Computed values

gallium-doped TiO2 anatase with interstitial lithium (1 Ga in place of Ti and 1 Li_int in 16 formula units), lowest arrangement found, stress-free, space group C2, the ideal anatase cell's axes a ≤ b by DFT (LDA) (remark: not checked against measurements; includes local shifts around the defects) -> mean polar displacement of Ti along a 0.003 Å, mean polar displacement of Ti along b 0.003 Å, mean polar displacement of Ti along c 0.000 Å, ionic polarization from formal charges 0.3 μC/cm²
anatase polymorph of TiO2 with 1 B and 1 Ta incorporated substitutionally at Ti sites for every 8 formula units, lowest arrangement found, stress-free, space group P1, the ideal anatase cell's axes a ≤ b by DFT (LDA) (remark: not checked against measurements; includes local shifts around the defects) -> mean polar displacement of Ti along a 0.012 Å, mean polar displacement of Ti along b 0.023 Å, mean polar displacement of Ti along c 0.006 Å
rutile TiO2 with 1 Ti replaced by Ba and 2 interstitial hydrogen in a supercell of 8 formula units, lowest arrangement found, stress-free, space group Cm, the ideal rutile cell's axes a ≤ b by r2SCAN+rVV10 (remark: not checked against measurements; the rutile cell is partly reconstructed; undoped rutile TiO2 comes out much too soft; includes local shifts around the defects) -> mean polar displacement of Ti along a 0.009 Å, mean polar displacement of Ti along b 0.017 Å, mean polar displacement of Ti along c 0.000 Å, ionic polarization from formal charges 5.8 μC/cm²
perovskite-phase SrTiO3 with Ca occupying 4 of the Sr sites in 8 formula units, one quasi-random cell, (001) film at +1% biaxial strain, space group Pm, pseudocubic axes a ≤ b by DFT-PBEsol (remark: not checked against measurements; the perovskite cell's tilts and polarity may come from its cation order; for one orientation of the dopants; omits the quantum motion that keeps real SrTiO3 non-polar; includes local shifts around the defects) -> mean polar displacement of Ti along a 0.157 Å, mean polar displacement of Ti along b 0.084 Å, mean polar displacement of Ti along c 0.000 Å
layered perovskite Sr3Ti2O7 (Ruddlesden-Popper) with 1 Al and 1 Nb in place of Ti for every 2 formula units, lowest arrangement found, stress-free, space group Amm2, the ideal Ruddlesden-Popper cell's axes a ≤ b by DFT (LDA) (remark: not checked against measurements; includes local shifts around the defects) -> mean polar displacement of Ti along a 0.000 Å, mean polar displacement of Ti along b 0.000 Å, mean polar displacement of Ti along c 0.045 Å, ionic polarization from formal charges 1.2 μC/cm²
Be-doped anatase TiO2 (1 Be substituting for Ti and 1 interstitial Be per 8 formula units), lowest arrangement found, stress-free, space group P1, the ideal anatase cell's axes a ≤ b by DFT-PBEsol (remark: not checked against measurements; includes local shifts around the defects) -> mean polar displacement of Ti along a 0.015 Å, mean polar displacement of Ti along b 0.018 Å, mean polar displacement of Ti along c 0.030 Å
perovskite-phase SrTiO3 with Hf occupying 1 of the Ti sites in 4 formula units, (110) film clamped to the lattice of SrRuO3, space group P1, pseudocubic axes a ≤ b by r2SCAN+rVV10 (remark: not checked against measurements; for one orientation of the dopants; omits the quantum motion that keeps real SrTiO3 non-polar; includes local shifts around the defects) -> mean polar displacement of Ti along a 0.046 Å, mean polar displacement of Ti along b 0.043 Å, mean polar displacement of Ti along c 0.046 Å
rutile TiO2 with 2 La for Ti and 1 O vacancy in 8 formula units, lowest arrangement found, (110) film at +2% biaxial strain, space group P1, the ideal rutile cell's axes a ≤ b by DFT-PBEsol (remark: not checked against measurements; the rutile cell is partly reconstructed; for one orientation of the dopants; undoped rutile TiO2 comes out much too soft; includes local shifts around the defects) -> mean polar displacement of Ti along a 0.032 Å, mean polar displacement of Ti along b 0.028 Å, mean polar displacement of Ti along c 0.056 Å, ionic polarization from formal charges 9.1 μC/cm²
anatase polymorph of TiO2 with 1 Al and 1 V incorporated substitutionally at Ti sites for every 8 formula units, lowest arrangement found, stress-free, space group P2, the ideal anatase cell's axes a ≤ b by DFT-PBEsol (remark: not checked against measurements; functionals disagree on whether it's polar; includes local shifts around the defects) -> mean polar displacement of Ti along a 0.002 Å, mean polar displacement of Ti along b 0.002 Å, mean polar displacement of Ti along c 0.000 Å
perovskite CaTiO3 with 1 Ca replaced by La and 1 Ti by Ga in a supercell of 8 formula units, one quasi-random cell, stress-free, space group P1, pseudocubic axes a ≤ b ≤ c by DFT (LDA) (remark: not checked against measurements; includes local shifts around the defects) -> mean polar displacement of Ti along a 0.003 Å, mean polar displacement of Ti along b 0.010 Å, mean polar displacement of Ti along c 0.004 Å
perovskite-phase SrTiO3 with 2 gallium substituted for titanium and 1 oxygen vacancy for every 8 formula units, lowest arrangement found, stress-free, space group Pmm2, pseudocubic axes a ≤ b ≤ c by r2SCAN+rVV10 (remark: not checked against measurements; its symmetry isn't settled; omits the quantum motion that keeps real SrTiO3 non-polar; includes local shifts around the defects) -> mean polar displacement of Ti along a 0.010 Å, mean polar displacement of Ti along b 0.000 Å, mean polar displacement of Ti along c 0.000 Å
RP Sr4Ti3O10, (001) film clamped to the lattice of SrMoO3, space group Aea2, the ideal Ruddlesden-Popper cell's axes a ≤ b by DFT (LDA) (remark: not checked against measurements) -> mean polar displacement of Ti along a 0.066 Å, mean polar displacement of Ti along b 0.066 Å, mean polar displacement of Ti along c 0.000 Å
rutile TiO2 codoped with 1 Al_Ti and 1 F_O per 8 f.u., lowest arrangement found, (110) film at -2% biaxial strain, space group Cm, the ideal rutile cell's axes a ≤ b by DFT (LDA) (remark: not checked against measurements; undoped rutile TiO2 comes out much too soft; includes local shifts around the defects) -> mean polar displacement of Ti along a 0.024 Å, mean polar displacement of Ti along b 0.024 Å, mean polar displacement of Ti along c 0.053 Å
perovskite-phase BaTiO3 with Sn occupying 5 of the Ti sites in 8 formula units, one quasi-random cell, stress-free, space group Amm2, pseudocubic axes a ≤ b ≤ c by DFT-PBEsol (remark: not checked against measurements; includes local shifts around the defects) -> mean polar displacement of Ti along a 0.000 Å, mean polar displacement of Ti along b 0.095 Å, mean polar displacement of Ti along c 0.095 Å, ionic polarization from formal charges 8.1 μC/cm²
perovskite-phase SrTiO3 with Ba occupying 1 of the Sr sites in 4 formula units, (110) film at 0% biaxial strain, space group Pm, pseudocubic axes a ≤ b by DFT (LDA) (remark: not checked against measurements; for one orientation of the dopants; its symmetry isn't settled; omits the quantum motion that keeps real SrTiO3 non-polar; includes local shifts around the defects) -> mean polar displacement of Ti along a 0.038 Å, mean polar displacement of Ti along b 0.038 Å, mean polar displacement of Ti along c 0.032 Å
rutile TiO2 with 1 Al for Ti and 1 Cl for O in 16 formula units, lowest arrangement found, stress-free, space group Cm, the ideal rutile cell's axes a ≤ b by DFT (LDA) (remark: not checked against measurements; the rutile cell can't hold a distortion that may lower it; undoped rutile TiO2 comes out much too soft; includes local shifts around the defects) -> mean polar displacement of Ti along a 0.012 Å, mean polar displacement of Ti along b 0.012 Å, mean polar displacement of Ti along c 0.023 Å